Computed values

[binary-encounter-Bethe (BEB) theory on Hartree-Fock orbitals with an ωB97M-V threshold] gaseous BH2(iPr), name: isopropylborane (remark: not checked against measurements): total electron-impact ionization cross section at 100 eV = 10.5 Å², total electron-impact ionization cross section at 200 eV = 8.20 Å², total electron-impact ionization cross section at 500 eV = 4.75 Å², total electron-impact ionization cross section at 1000 eV = 2.87 Å²
[binary-encounter-Bethe (BEB) theory on Hartree-Fock orbitals with an ωB97M-V threshold] gaseous WO2(OH)2, name: dihydroxodioxotungsten (remark: not checked against measurements; Hartree-Fock's electronic state may differ from DFT's): total electron-impact ionization cross section at 100 eV = 9.47 Å², total electron-impact ionization cross section at 200 eV = 8.32 Å², total electron-impact ionization cross section at 500 eV = 5.29 Å², total electron-impact ionization cross section at 1000 eV = 3.31 Å²
[binary-encounter-Bethe (BEB) theory on Hartree-Fock orbitals with an ωB97M-V threshold] gaseous CFCl, name: chlorofluoromethylene (remark: not checked against measurements): total electron-impact ionization cross section at 100 eV = 5.47 Å², total electron-impact ionization cross section at 200 eV = 4.56 Å², total electron-impact ionization cross section at 500 eV = 2.78 Å², total electron-impact ionization cross section at 1000 eV = 1.72 Å²
[binary-encounter-Bethe (BEB) theory on Hartree-Fock orbitals with an ωB97M-V threshold] gaseous SiEt2Cl2, name: dichlorodiethylsilane (remark: not checked against measurements): total electron-impact ionization cross section at 100 eV = 18.9 Å², total electron-impact ionization cross section at 200 eV = 14.8 Å², total electron-impact ionization cross section at 500 eV = 8.54 Å², total electron-impact ionization cross section at 1000 eV = 5.14 Å²